Simulation summary

| compound | system | functional | remark | result |
|---|---|---|---|---|
| CoSi thermal ALD (Co(TMEDA)Cl<sub>2</sub> → SiH<sub>2</sub>I<sub>2</sub>) on Co/Si-terminated CoSi(100) | doses: 10 Pa for 2 s then 100 Pa for 10 s, with 5 s purges, tmeda: tetramethylethylenediamine | a mean-field microkinetic model on optB88-vdW//rev-vdW-DF2 (worse than guessing on published processes) | this model missed its lab check; growth from the precursor alone may be false; the precursor already loosens a ligand as it lands; the model has no sink for the precursor's carbon, so any that stays limits growth; some by-products' volatility is assumed; self-limited growth, off the film's composition; the amount may depend on the film's assumed reach | net Co deposition per ALD cycle at 300 °C 20 atoms/nm²; net Si deposition per ALD cycle at 300 °C 39 atoms/nm² |
| CoSi<sub>2</sub> film grown by thermal ALD from sequential Co(CH<sub>2</sub>CHCH<sub>2</sub>)(CO)<sub>3</sub> and SiH<sub>3</sub>Cl exposures, in that order, on Si-terminated CoSi<sub>2</sub>(111) | doses: 10 Pa for 2 s then 100 Pa for 10 s, with 5 s purges | a mean-field microkinetic model on rev-vdW-DF2 (worse than guessing on published processes) | this model missed its lab check; growth from the precursor alone may be false; the model has no sink for the precursor's carbon, so any that stays limits growth; some by-products' volatility is assumed; saturation is unsure, as dense layers rebuild the surface; unlimited, CVD-like growth from an endless supply of gas, with solid C favoured | net Co deposition per ALD cycle at 300 °C 3.4 atoms/nm²; net Si deposition per ALD cycle at 300 °C 6.7 atoms/nm²; net Co deposition per ALD cycle at 400 °C 12 atoms/nm²; net Si deposition per ALD cycle at 400 °C 23 atoms/nm² |